Computed values

* Ag2AsS3 (Imm2), (100) plane strained biaxially by -1.5%: HSE06 (remark: doubtful: it relaxed to a cell whose proportions differ from the given one's by over 8%) mean atomic volume 23 Å3/atom
* ordered Mg0.5Cd0.5Te0.25S0.75 (Pm): PET-MAD-S 1.6 (machine-learned potential) mean atomic volume 28 Å3/atom